## Ba₂Bi₂S₅ [C2/m, #12]
r2SCAN+rVV10 results
Pugh's ductility index (B/G): 2.82
longitudinal elastic wave velocity (vl): 3.85 km s⁻¹
transverse elastic wave velocity vt: 1.89 km s⁻¹
mean sound velocity vm: 2.12 km s⁻¹
θD: 203 K
minimum phonon thermal conductivity: 0.44 W m⁻¹ K⁻¹

## Al₂Pd₁₃ [P1̄, #2]
r2SCAN meta-GGA results
DOS(EF): 1.06 per eV per atom

## CrNb3Se6 [P6322]
r2SCAN meta-GGA results
Cr 3d partial density of states at the Fermi level per eV per Cr atom: 0.57
Nb 4d partial density of states at the Fermi level per eV per Nb atom: 0.37
Se 4p partial density of states at the Fermi level per eV per Se atom: 0.074

## CsH₂NO₃S [Pnma, #62]
r2SCAN meta-GGA results
Cs 5p orbital occupancy per atom: 6.0
centroid of the occupied Cs 5p PDOS (E_VBM = 0): -5.83 eV
N 2p orbital occupancy per atom: 4.3
centroid of the occupied N 2p PDOS (E_VBM = 0): -4.08 eV
H 1s orbital occupancy per atom: 0.5
centroid of the occupied H 1s PDOS (E_VBM = 0): -6.85 eV

## Ca₃HfRh₄ [P4/mmm, #123]
r2SCAN meta-GGA results
principal EFG component Vzz at the Hf site: 6.33 ×10²¹ V/m²
ηQ(Hf): 0.00
abs(CQ) for Hf: 516 MHz
highest ν_NQR(Hf): 111 MHz

## In₄LaNi [Cmcm, #63]
r2SCAN meta-GGA results
(ρλ)_max (worst transport axis): 30.2 ×10⁻¹⁶ Ω m²

## KS₂SeSiTl [C2/m, #12]
r2SCAN+rVV10 results
E_form: -0.96 eV/atom

## Y3ZrFe8 [R3m]
r2SCAN with spin–orbit coupling results
magnetic anisotropy constant K: 0.038 MJ/m³
magnetocrystalline anisotropy energy: 0.0057 meV per magnetic atom
anisotropy field: 0.11 T
κ (magnetic hardness): 0.26
BH_max limit: 65 kJ/m³
spin contribution to the magnetization: 0.85 T

## Lu₂O₅Ti [Pnma, #62]
r2SCAN shifted to the HSE06 gap results
static refractive index n(0): 2.07
high-frequency dielectric constant: 4.30
589 nm refractive index: 2.12
long-wavelength refractive-index anisotropy: 0.083
double refraction for 589 nm light: 0.093
reciprocal dispersive power: 33

## CuF₆KRh [Imma, #74]
r2SCAN meta-GGA results
conduction-band density-of-states effective mass: 10 m₀
electron effective density of states (Nc) at 300 K: 8e+20 cm^-3
splitting between the lowest CB and the next like-spin CB: 0.54 eV
hole mass: 5.4 m₀
density of states effective mass of holes: 5.7 m₀
NV (300 K): 3.4e+20 cm^-3

## ScNiAu2 [I-4m2]
r2SCAN meta-GGA results
bulk modulus: 150 GPa

## Ce₂Sc₃Si₄ [Pnma, #62]
r2SCAN meta-GGA results
closest Si–Si contact distance: 2.49 Å
Sc–Si nearest-neighbor distance: 2.77 Å
Ce–Si nearest-neighbor distance: 3.00 Å

## TiZr₂ [Cmcm, #63]
r2SCAN meta-GGA results
mean atoms-in-molecules (AIM) charge on Zr: -0.09 e
mean atoms-in-molecules (AIM) charge on Ti: 0.18 e

## CsGeAt3 [R3m]
r2SCAN+rVV10 results
Ge–At nearest-neighbor distance: 2.84 Å
Cs–At nearest-neighbor distance: 4.26 Å

## hexagonal GeMn₃ [P6₃/mmc, #194]
r2SCAN meta-GGA results
Mn–Ge nearest-neighbor distance: 2.67 Å
closest Mn–Mn contact distance: 2.67 Å

## O₆Pb₂Pt [Pnnm, #58]
r2SCAN meta-GGA results
calculated electronic band gap: 0.24 eV

## CaCuMg₄ [Pmma, #51]
r2SCAN meta-GGA results
R(450 nm): 80 %
R(550 nm): 80 %
R(633 nm): 79 %
R(650 nm): 78 %

## HfMnP [Pnma, #62]
r2SCAN meta-GGA results
mean Bader basin volume V_Bader of Hf: 13.2 Å^3
mean Bader basin volume V_Bader of Mn: 11.9 Å^3
mean Bader basin volume V_Bader of P: 17.9 Å^3

## Br₃CdTl [Pnma, #62]
r2SCAN+rVV10 shifted to the HSE06 gap results
static refractive index n(0): 2.15
high-frequency dielectric constant: 4.62
589 nm refractive index: 2.23
long-wavelength refractive-index anisotropy: 0.008
double refraction for 589 nm light: 0.008
reciprocal dispersive power: 19

## C4H10N16O8 [P-1]
HSE06 hybrid DFT results
calculated electronic band gap: 3.22 eV

## Cs₂NpO₁₀S₂ [P2₁/c, #14]
r2SCAN meta-GGA results
S–O nearest-neighbor distance: 1.45 Å
Np–O nearest-neighbor distance: 1.76 Å
Cs–O nearest-neighbor distance: 3.07 Å

## Ge₄Ni₃Pt [Pm, #6]
r2SCAN meta-GGA results
absorptive part of the interband relative permittivity at 0.5 eV: 52
absorptive part of the interband relative permittivity at 0.75 eV: 27
absorptive part of the interband relative permittivity at 1 eV: 22
absorptive part of the interband relative permittivity at 1.25 eV: 24
absorptive part of the interband relative permittivity at 1.5 eV: 24
absorptive part of the interband relative permittivity at 2 eV: 23

## Cl₆FeNi [C2/m, #12]
r2SCAN+U+rVV10 results
energy above hull (E_hull): 137 meV atom⁻¹
theoretical density: 3.01 g/cc

## Cu₄GaSn₃Sr₂ [P4̄m2, #115]
r2SCAN meta-GGA results
abs(CQ) for Ga: 19.9 MHz
highest ν_NQR(Ga): 9.97 MHz